* RbAu3Se2 [P-3m1]: r2SCAN+rVV10 and r2SCAN strongest IR peak position 199 1/cm, highest infrared intensity among the vibrational modes 99.6 km/mol, sum of IR intensities 202 km/mol, maximum polar-mode LO frequency ω_LO 248 1/cm
* hexagonal In2Pd3Ca [P63/mmc]: r2SCAN rms vibrational amplitude of calcium in the c direction at 298 K 0.091 Å, r.m.s. amplitude of thermal vibration of Ca transverse to the c-axis at T = 298 K 0.100 Å, rms vibrational amplitude of palladium in the c direction at 298 K 0.110 Å, r.m.s. amplitude of thermal vibration of Pd transverse to the c-axis at T = 298 K 0.092 Å, rms vibrational amplitude of indium in the c direction at 298 K 0.107 Å, r.m.s. amplitude of thermal vibration of In transverse to the c-axis at T = 298 K 0.085 Å
* monoclinic BeMgSe2 [Cm], hole carriers: HSE06 with spin–orbit coupling Seebeck coefficient at 900 K and a carrier concentration of 1e+18 cm⁻³ 689 uV/K, Seebeck coefficient at 900 K and a carrier concentration of 1e+19 cm⁻³ 492 uV/K, Seebeck coefficient at 900 K and a carrier concentration of 1e+20 cm⁻³ 300 uV/K, Seebeck coefficient at 900 K and a carrier concentration of 1e+21 cm⁻³ 140 uV/K
* orthorhombic MgScO4B [Pmc21]: r2SCAN elastic constant C11 226 GPa, elastic constant C12 86.7 GPa, elastic constant C13 79.5 GPa, elastic constant C22 294 GPa, elastic constant C23 107 GPa, elastic constant C33 288 GPa